Computed values

P1 Ru1 Sr1 (space group No. 129) was studied in DFT (PBEsol), where its electrical resistivity at 300 K equals 42.0 micro-ohm cm. lithium hexafluorosilicate (Li<sub>2</sub>SiF<sub>6</sub>) (space group No. 162) was studied in SevenNet-0 (machine-learned potential), where its Hill shear modulus equals 40.20 GPa, its VRH Young's modulus equals 97.32 GPa, its elastic constant C<sub>11</sub> equals 104.6 GPa, its elastic constant C<sub>12</sub> equals 28.03 GPa, its elastic constant C<sub>13</sub> equals 25.69 GPa and its elastic constant C<sub>33</sub> equals 139.8 GPa.